Task: estimate the HSE06 result for an Si₂=N• dangling bond with added F near the polar-face Si3N4/GaN interface (2.7 Å into the amorphous Si3N4 from interface 1, the Ga face, (0001), of GaN against Si3N4) (remark: one site in one model; the passivant doesn't stay bonded at the defect; the defect moves or rebonds away from this site).
Answer: net spin magnetic moment in charge state -2 0.00 Bohr magnetons, shortest bond distance from the F atom, to a neighbouring Ga, charge state -2 1.766 Å and partial charge of the fluorine atom from intrinsic atomic orbitals, charge state -2 -0.55 e